First-principles data

Q: What does SevenNet-l3i5 (machine-learned potential) give for the tetragonal FePt5Zn4(110) surface (space group P4/mmm) (film thickness 6.0 Å)?
A: The surface energy is 1.52 J/m^2.

Task: estimate the r²SCAN+SOC result for hexagonal LaCu3 (space group P6_3/mmc).
Answer: density of states within about 0.4 eV of the Fermi energy 0.564 states/eV per atom

Task: estimate the DFT (PBEsol) result for monoclinic NaRuBi2O6 (space group P2_1/c) (remark: not the ground state).
Answer: lowest zone-center optical phonon frequency (negative if imaginary) 59.19 1/cm

Task: estimate the AM05 result for the point defect Sn(Al) (site 4 of 4) in monoclinic ordered Ga0.5Al0.5As0.125Sb0.875 (space group Cm) (sublattice concentration 1/12) (remark: doubtful: it includes the strain energy of another functional's geometry).
Answer: substitution energy 0.66 eV

Task: estimate the rVV10 result for an isolated sheet of rhombohedral scandium(III) selenide (Sc2Se3) (space group R-3m) (3-layer stack).
Answer: cleavage energy Ecl 0.37 J/m^2

Q: What does DFT (PBEsol) give for the tetragonal NbCu2(110) surface (space group I4/mmm) (film thickness 9.6 Å)?
A: The surface energy is 2.15 J/m^2.

Q: What does DFT (PBEsol) give for the (11-20) surface of TaCoNiSi3 (space group R3m) (9.6 Å film)?
A: The surface energy is 2.17 J/m^2.

Task: estimate the HISS result for the monoclinic AlBN2(010) surface (space group Pc) (film thickness 11.3 Å).
Answer: ionization potential 6.08 eV

Q: What does HSE06 hybrid DFT give for the point defect Rh(Ir) in L12 TaIr3 (sublattice concentration 1/24) (remark: doubtful: it includes the strain energy of another functional's geometry)?
A: The substitution energy is 0.06 eV.

Task: estimate the PET-MAD-S 1.6 (machine-learned potential) result for a neutral Zr-on-Hf antisite (site 2 of 4) in Hf4ZrS6Se4 (space group P3m1) (45-atom cell, from the pure elements) (remark: doubtful: it includes the strain energy of another functional's geometry).
Answer: formation energy E_f -0.01 eV

Q: What does r2SCAN meta-GGA give for the point defect Sn(Bi) in tetragonal Ni5GaBi (space group P4/mmm) (sublattice concentration 1/4)?
A: The a-axis length is 3.585 Å, the lattice constant c is 7.250 Å, the average nearest-neighbor distance at the 8-coordinate dopant site is 2.608 Å and the relative change in volume per atom is -0.912 %.

Q: What does DFT-LDA give for tetragonal Ba2IrAgC (space group P4/mmm)?
A: The density of states within about 0.4 eV of the Fermi energy is 0.446 states/eV per atom.